First-principles data

formula & case & theory & remark & log10(k$_1$/s⁻¹), forward step, T = 200 °C & log10(k$_1$/s⁻¹), forward step, T = 300 °C & log10(k$_1$/s⁻¹), forward step, T = 400 °C \\
\hline
SiH(CH$_3$)$_3$(ads) → Si(CH$_3$)$_3$(ads) + H(ads) on Ir(111) at a Si precoverage of 7.8 nm⁻² & periodic surface cell of 1.03 square nanometres & harmonic transition-state theory on RPBE//rev-vdW-DF2 & may be too fast, as any rise to the separated fragments isn't counted; the reactant is unbound in this method, so this means little & 8.4 & 9.0 & 9.4 \\